formula & space group & case & functional & remark & result \\
\hline
LiSn7Se8 & Fmmm & close pair & HSE06 hybrid DFT & doubtful: it includes the strain energy of another functional's geometry & pair interaction energy E_int (negative values indicate attraction) 0.191 eV \\
SrY2Ni4Ga2 & C2/m & - & r2SCAN meta-GGA & - & a 10.33 Å; cell parameter along the b axis 4.104 Å; c-axis lattice parameter 7.982 Å; theoretical density 6.362 g cm⁻³; mean NN distance 2.560 Å; conventional unit-cell parameter β 99.38 degrees \\
Ba₂IrO₄ & #139 & Fe atom occupying an Ir lattice site, 1 out of 5 & HSE06 hybrid DFT & - & density of states N(E) averaged over approximately E_F ± 0.4 eV 0.118 states/eV per atom; spin polarization near the Fermi level -98.48 %; maximum atom-resolved spin moment 4.114 μB \\
LaZnSi & #119 & - & r²SCAN+SOC & - & density of states N(E) averaged over approximately E_F ± 0.4 eV 0.510 states/eV per atom \\
RuCoCu₂Al₆ & #156 & neutral Al vacancy (site 4 of 6), calculated in a cell of 40 atoms & r²SCAN+SOC & - & density of states N(E) averaged over approximately E_F ± 0.4 eV 0.383 states/eV per atom \\
Pb₂FeNbO₆ & #38 & neutral Pb vacancy, calculated in a cell of 30 atoms & r²SCAN-L & not the ground state & density of states N(E) averaged over approximately E_F ± 0.4 eV 0.134 states/eV per atom; spin polarization near the Fermi level -1.51 %; net spin magnetic moment per cell 11.93 μB; maximum atom-resolved spin moment 3.457 μB \\
PdGeSe₄ & #10 & 2D sheet, 2-layer & HSE12s & - & computed bandgap energy 0.7 eV \\
In7As5Sb2 & Immm & - & r²SCAN+SOC & - & density of states N(E) averaged over approximately E_F ± 0.4 eV 0.485 states/eV per atom \\
La₂Pd₆Al(0001) surface & #166 & 17.4 Å thin film & r2SCAN meta-GGA & - & surface energy 1.0 J/m² \\
Hf3Co2Au3 & P-62m & (10-10) surface, 6.0 Å film & GGA-PBEsol & - & surface energy 2.5 J/m² \\
TaSn₂ & #140 & Al atom occupying a Sn lattice site, 1 out of 16 & GGA-PBEsol & - & substitution energy 0.4 eV \\
ordered Mg₀.₂₅Zn₀.₇₅O(010) surface & #11 & 4.5 Å thin film & GGA-PBEsol & - & surface energy 1.9 J/m² \\
Mg₅Zn₄ & #139 & - & GGA-PBEsol & - & frequency of the lowest Γ-point optical mode (negative values denote imaginary frequencies) 58.31 1/cm \\
Hf₂ZrNi₄Si₄ & #12 & neutral Si self-interstitial, calculated in a cell of 33 atoms & r2SCAN meta-GGA & - & largest atomic shift in the host crystal 1.075 Å \\
Ga₅N₂P₂As(100) surface & #44 & 5.5 Å thin film & HISS & doubtful: it includes the strain energy of another functional's geometry & surface energy 1.0 J/m² \\
RhPt₃ & #123 & Pd atom occupying a Pt lattice site (site 1 of 2), +2.4% (001) epitaxial strain, dopant fraction 1/24 & r²SCAN-L & - & density of states N(E) averaged over approximately E_F ± 0.4 eV 1.599 states/eV per atom \\
MgScCu₂(110) surface & #225 & 4.5 Å thin film & HSEsol & - & WF 3.5 eV \\
IrPtGe & #216 & Ni atom occupying a Pt lattice site, 1 out of 8 & rVV10 & - & density of states N(E) averaged over approximately E_F ± 0.4 eV 0.359 states/eV per atom \\
rhombohedral YOCl & - & Te atom occupying a Cl lattice site, 1 out of 8 & rVV10 & - & net spin magnetic moment per cell 1 μB \\
Zr₄N₅(100) surface & #87 & 3.6 Å thin film & MS0 & - & density of states N(E) averaged over approximately E_F ± 0.2 eV 0.174 states/eV per atom \\
FeCo₃(112̄0) surface & #166 & 4.9 Å thin film & GGA-PBEsol & - & surface energy 2.8 J/m² \\
SrIrIn4 & Pmma & Pb substituting for In (next to 2 Ir), 1 in 16 & GGA-PBEsol & - & density of states N(E) averaged over approximately E_F ± 0.4 eV 0.254 states/eV per atom \\
HfVGe(001) surface & #129 & 7.2 Å thin film & r²SCAN+SOC & - & surface energy 2.4 J/m² \\
Ca₂Y₄Au₄ZnAgIn₆ & #44 & - & DFT-LDA & doubtful: it includes the strain energy of another functional's geometry & heat of formation -0.7 eV atom⁻¹ \\